Computed values

## Ni2GeSi (Pmn21), (100) surface, 5.1 Å film
DFT-PBE results
⟨dNN⟩: 2.288 angstrom
slab thickness d between the centres of the outermost atoms: 3.368 angstrom
minimum distance between any two atoms: 2.244 angstrom